DFT results

| formula | symmetry | system | functional | remark | result |
|---|---|---|---|---|---|
| MgCu2SiSe3Te | Cm | - | r2SCAN+SOC | - | average volume per atom 23.3 Å^3/atom |
| Ag6Al5 | Cm, #8 | neutral silver vacancy defect (VAg) (site 1 of 6), 33-atom supercell | HSE12s | - | average DOS within approximately ±0.4 eV of the Fermi level 0.278 states/eV per atom |
| WAl5 | P6322 | Re substituting for Al (site 2 of 3), 10% Re | r2SCAN | - | a-axis lattice constant 4.809 Å; lattice parameter c 8.980 Å; mean dopant-site bond length (CN = 12) 2.751 Å; atomic volume change ΔΩ/Ω0 -0.775 % |
| Hf2ZnC | P63/mmc, #194 | (10-10) slab, 8.4-Å-thick slab | HSE06 | - | calculated bandgap 0.00 eV |
| Pt3CuAl2 | P4/mmm | neutral Cu-on-Al antisite, 24-atom cell | r2SCAN+SOC | - | average DOS within approximately ±0.4 eV of the Fermi level 0.264 states/eV per atom |
| RuPt4Pd | P4/mmm, #123 | - | PET-OMat-S (machine-learned potential) | - | c44 89.25 GPa; polycrystalline Poisson's ratio ν (Hill average) 0.343; aggregate compressional wave velocity VP 4.361 km s⁻¹; S-wave velocity of the polycrystalline material 2.131 km s⁻¹; θD from elastic constants 287.6 K |
| MnPd2Ga | - | (100)-oriented film, ~8 Å slab cut parallel to the {110} planes of the tetragonal parent structure | HSE06 | - | magnetization M 1.19 μB/atom |
| Ba2CdTeO6 | Fm-3m | neutral Cd-on-Ba antisite, 30-atom cell, from the pure elements | r2SCAN | doubtful: the cell's symmetry or starting geometry may have kept it from a lower structure | defect formation energy 6.30 eV |
| TiNiAl5 | R3m, #160 | - | mBEEF | - | average DOS within approximately ±0.4 eV of the Fermi level 0.489 states/eV per atom |
| Sr6InAl | I4/mmm, #139 | (100) slab, 14.3-Å-thick slab | rMS-RPBEl | doubtful: it includes the strain energy of another functional's geometry | surface energy σ 0.38 J m-2 |
| CuMoO4-III | P-1, #2 | (001) slab, 17.4-Å-thick slab | r2SCAN | not the ground state; doubtful: two programs disagree under PBEsol | largest atomic spin magnetic moment 0.689 μB |
| Pb2CdS3 | P-3m1 | neutral Cd-on-Pb antisite, 24-atom cell, from the pure elements | HSE06 | doubtful: it includes the strain energy of another functional's geometry | defect formation energy 0.02 eV |
| Li2H6PtO6 | P-3, #147 | two-dimensional crystal, thickness of 2 layers | HSE06+D3 | - | electron affinity (EA) 0.83 eV |
| Sr5Ge2Sb | Fmmm, #69 | neutral strontium vacancy defect (VSr) (9-fold site), 32-atom supercell | PBEsol | - | average DOS within approximately ±0.4 eV of the Fermi level 0.407 states/eV per atom |
| Sr2MnO3F | P4/nmm | K substituting for Sr (next to 5 F and 4 O), 12.5% K | r2SCAN | not the ground state | average DOS within approximately ±0.4 eV of the Fermi level 0.155 states/eV per atom; spin polarization near the Fermi level 99.98 %; M_tot per cell 15 μB; largest atomic spin magnetic moment 3.421 μB |
| SrMgAu5 | I-4m2 | (100) surface, 10.7 Å film | mBEEF | doubtful: it includes the strain energy of another functional's geometry | surface energy σ 0.85 J m-2 |